rhombohedral MgGeN2 [R-3m, No. 166] | PET-OMat-S (machine-learned potential) (remark: without LO-TO splitting) | maximum zone-center phonon frequency (no LO-TO splitting): 670 cm^-1
rhombohedral ordered Sc0.5In0.5N [R3m, No. 160] | PBEsol on HSE06 bands + SOC | mean mobility of electrons over crystal directions at room temperature: 761.9 cm²/(V s) | μe in the basal plane at room temperature: 825.8 cm²/(V s) | electron mobility μe in the c direction at room temperature: 634.2 cm²/(V s) | Tr(μh)/3 at room temperature: 25.81 cm²/(V s) | hole mobility in the ab plane at room temperature: 36.24 cm²/(V s) | hole mobility μh along [001] at room temperature: 4.948 cm²/(V s)
α-AgGaO2 [R-3m] | PBEsol | heat of formation: -1.33 eV atom⁻¹
tetragonal ordered Hf0.5Ti0.5O2 [I4_1/amd, No. 141], cell parameters taken from HfSiO4 | r2SCAN | mean NN distance: 1.783 angstrom | Ti-site bond length averaged over the 4 nearest neighbours: 1.737 angstrom
BN [Fmm2], -0.5% biaxial strain in the (010) plane | GW (G0W0 from PBEsol) | calculated E_gap: 5.06 eV; vs lab value: unstrained BN (h-BN, P63/mmc): band gap 6.1 eV
rhombohedral ordered In0.5Ga0.5N [R3m, No. 160], +3% [0001] uniaxial strain | PBEsol | arithmetic mean of the Voigt and Reuss shear moduli: 70.81 GPa | Young's modulus (Voigt–Reuss–Hill average): 182.2 GPa | stiffness matrix element C11: 254.8 GPa | stiffness matrix element C12: 94.25 GPa | stiffness matrix element C13: 69.57 GPa | stiffness matrix element C33: 306.4 GPa
cubic RhNaK2F6 [Fm-3m, No. 225] | optB88-vdW | calculated E_gap: 2.01 eV
rhombohedral ordered Mg0.5Zn0.5O [R-3m, No. 166], under uniaxial strain of +1.6% in the [1-100] direction, other dimensions fixed | PBEsol | strain energy per atom: 1.850 meV atom⁻¹ | uniaxial normal stress (compression negative): 4.754 GPa